| Formula | Functional | Remark | Thermochemical threshold Eth(0 K) [eV] |
|---|---|---|---|
| gas-phase dissociative electron attachment e⁻ + AsMe2(OSiMe3) → AsMe2 + OSiMe3⁻ | ωB97M-V//ωB97X-D3(BJ) | not checked against measurements | 0.84 |
| gas-phase ion-pair formation e⁻ + Ti(NH2)3(NMe2) → Ti(NH2)3⁻ + NMe2⁺ (rearranged) + e⁻ | PBE0-D3(BJ)//ωB97X-D3(BJ) | not checked against measurements; a ground state's spin is unsure | 9.17 |